Calculated properties

The reaction C5H15N2Si* + H* → CH4 + C4H12N2Si* at a full inhibitor layer of tris(dimethylamino)(methyl)silane (bound by SiMe(NMe2)3 + H* → SiC5H15N2* + C2H7N; 1.4 per nm²) on amorphous SiO₂ surface bearing 4.1 OH groups per nm² (1.45 nm² cell) was studied in HSE06-D3(BJ)//r2SCAN+rVV10 (remark: r2SCAN+rVV10 missed its lab check on layers' densities and losses; one patch of a glass that a learned potential made; the saddle may be that of another motion; the slab has a lower form), where its energy barrier equals 2.89 eV.